Sc7O2N5 (C2/m, No. 12), wavelength: 633, thickness: 10 | GGA-PBEsol | contrast of the reflectance between polarisations at 633 nm 4 points | mean absorption of a small sphere in water from 400 to 700 nm 5.7 μm² per μm³ | mean absorption of a small sphere in water from 700 to 1350 nm 35.2 μm² per μm³ | mean ε2 of the transitions between bands from 800 to 2500 nm 2.3
MgZr2S4 (Fd-3m) | r²SCAN | contrast of the reflectance between polarisations at 633 nm 0 points | mean ε2 of the transitions between bands from 800 to 2500 nm 6.1 | mean absorption of a small sphere in water from 700 to 1350 nm 28.2 μm² per μm³ | mean absorption of a small sphere in water from 400 to 700 nm 3.3 μm² per μm³
CaYHf2N4 (R-3m) | r²SCAN | contrast of the reflectance between polarisations at 633 nm 40 points | mean ε2 of the transitions between bands from 800 to 2500 nm 11.7 | mean absorption of a small sphere in water from 700 to 1350 nm 29.9 μm² per μm³ | mean absorption of a small sphere in water from 400 to 700 nm 7.1 μm² per μm³
Li3CuS8 (P21212, No. 18) | r²SCAN | contrast of the reflectance between polarisations at 633 nm 65 points | mean ε2 of the transitions between bands from 800 to 2500 nm 13.8 | mean absorption of a small sphere in water from 700 to 1350 nm 16.9 μm² per μm³ | mean absorption of a small sphere in water from 400 to 700 nm 27.2 μm² per μm³
Nd2BiHfO4 (P4/mmm, No. 123) | r²SCAN | contrast of the reflectance between polarisations at 633 nm 36 points | redness a* less yellowness b* 38
RbTe2 (I4/mmm, No. 139) | r²SCAN | contrast of the reflectance between polarisations at 633 nm 84 points
K2C8Br (R-3m, No. 166) | r²SCAN | contrast of the reflectance between polarisations at 633 nm 65 points | mean ε2 of the transitions between bands from 800 to 2500 nm 0.1 | mean absorption of a small sphere in water from 700 to 1350 nm 38.6 μm² per μm³ | mean absorption of a small sphere in water from 400 to 700 nm 3.4 μm² per μm³
Li15Mg9Pd11AgSn12 (P3m1) | r²SCAN+rVV10 | contrast of the reflectance between polarisations at 633 nm 4 points | redness a* less yellowness b* 71